Computed values

Compound; Symmetry; Case; Functional; D_calc [g/cc]; Average nearest-neighbour interatomic distance [angstrom]; Lattice constant a [angstrom]; Unit cell dimension c [angstrom]; Mean interatomic distance between aluminum and its 4 nearest neighbouring atoms [angstrom]; Mean interatomic distance between gallium and its 4 nearest neighbouring atoms [angstrom]
Al2 Ba1 Ga2; I4/mmm; 1:1 superlattice; DFT (PBEsol); 4.890; 2.825; 4.574; 10.74; 2.656; 2.656